Computed values

Calculations on MnGa2SO3 in P1 with DFT-HSE06 (remark: not the ground state) yield a mean distance from O to its 3 nearest neighbours of 1.925 Å.